First-principles data

Crystal, Symmetry, Case, Method, Energy relative to the unstrained cell [meV/atom], "Mean in-plane stress, positive in tension [GPa]"
BaFeCoAs₂, I-4m2, "+2% equibiaxial strain in (001), other strain components zero", PET-OMat-S (machine-learned potential), 7.450, 2.830